Simulation summary

According to SevenNet-0 (machine-learned potential), trigonal Si3C2Sn (P3m1) has a polycrystalline shear modulus in the Voigt-Reuss-Hill approximation of 32.89 GPa, a Hill-averaged Young's modulus of 85.39 GPa, an elastic stiffness coefficient c11 of 94.95 GPa, an elastic stiffness coefficient c12 of 38.23 GPa, an elastic stiffness coefficient c13 of 53.30 GPa and an elastic stiffness coefficient c33 of 200.7 GPa.